Task: estimate the HSE06 on r2SCAN geometries result for the recoil ejection of OH from the surface of fluorinated monoclinic HfO2(001), with 7.6 bridging F per nm², then modified (added HF: 0.9 per nm²) (COM kick to OH along the outward normal, 2 O-Hf bonds to slab, group's O at depth 0.96 Å from topmost atom, A_cell = 1.06 nm², T = 0 K) (remark: not checked against measurements).
Answer: energy to remove a neutral OH fragment to infinity without any relaxation 6.28 eV

Q: What does optB86b-vdW give for a 6-layer MoS2 slab in AbA CaC AbA BcB CaC AbA registry (anion positions in capital letters, lowest atomic plane first) (remark: not checked against measurements)?
A: The VBM relative to the vacuum level above is -5.590 eV and the E_CBM − E_vac (top side) is -4.700 eV.